Computed values

HSE predicts that substitutional Be on the Ti site in rhombohedral PZT 50/50 (Pb₂ZrTiO₆) (R3m, no. 160) has a shortest Be–O separation, defect charge 0 of 1.57 angstrom, an off-centre displacement of the Be atom at charge 0 of 0.89 angstrom, a shortest Be–O separation, defect charge -2 of 1.57 angstrom and an off-centre displacement of the Be atom at charge -2 of 0.85 angstrom. r²SCAN predicts that substitutional Be on the Zn site in inverse spinel zinc orthostannate (P4₁22, no. 91) (substitutional site 4a, coordination number 6 with O ligands, mean bond length at the site 2.13 Å) has a shortest Be–O separation, defect charge +1 of 1.57 angstrom, an off-centre displacement of the Be atom at charge +1 of 0.83 angstrom, a shortest Be–O separation, defect charge 0 of 1.58 angstrom and an off-centre displacement of the Be atom at charge 0 of 0.70 angstrom. DD-RSH-CAM predicts that substitutional Be on the Sc site in cubic scandia (substitutional on Wyckoff letter d (multiplicity 24), surrounded by 6 oxygen atoms averaging 2.12 Å away) has a shortest Be–O separation, defect charge +3 of 1.59 angstrom, an off-centre displacement of the Be atom at charge +3 of 0.87 angstrom, a shortest Be–O separation, defect charge +1 of 1.64 angstrom, an off-centre displacement of the Be atom at charge +1 of 0.68 angstrom, a shortest Be–O separation, defect charge -1 of 1.59 angstrom and an off-centre displacement of the Be atom at charge -1 of 0.83 angstrom.